DFT results

According to HSE06 hybrid DFT, ScZrW4 (space group F-43m) has a calculated band gap of 0.0 eV.

According to r2SCAN meta-GGA, Ag3SO4F (space group P-43m, no. 215) has a hole mass (harmonic mean over directions) of 1.357 m_e.